Calculated properties

amorphous oxide with a metal composition of In:Ga:Zn = 2:3:1, O atom (neighbours Ga at 1.78 Å (which has 4 O), In at 2.05 Å (5 O), In at 2.18 Å (6 O)), sample 5, generated by quenching, no defect introduced, smeared by 1 eV, energy axis anchored to the peak position measured for ZnO | r2SCAN with a full core hole (remark: such values missed their lab check; a learned potential made the glass) | onset energy of the oxygen K-edge NEXAFS spectrum at the 0.25 Mb level 531.96 eV | O K-edge absorption centroid position in the 528–548 eV window 538.50 eV | O K-edge XANES peak energy (peak 1 of 3) 533.5 eV | position of the 2nd of 3 oxygen K-edge absorption peaks 537.6 eV | E_peak (O K-edge absorption, peak 3 of 3) 540.1 eV
amorphous InGaZnO4 of low density (4.75 g/cm³), O atom (neighbours Zn at 1.82 Å (which has 3 O), In at 2.07 Å (6 O), In at 2.12 Å (5 O)), defect-free, quenched sample 7, 1 eV broadening, energy scale calibrated to ZnO's measured peak | r2SCAN with a full core hole (remark: such values missed their lab check; a learned potential made the glass) | onset energy of the oxygen K-edge NEXAFS spectrum at the 0.25 Mb level 531.10 eV | O K-edge absorption centroid position in the 528–548 eV window 538.62 eV | O K-edge XANES peak energy (peak 1 of 4) 533.1 eV | position of the 2nd of 4 oxygen K-edge absorption peaks 536.7 eV | E_peak (O K-edge absorption, peak 3 of 4) 538.7 eV | photon energy of the 4th of 4 absorption maxima at the oxygen K edge 541.7 eV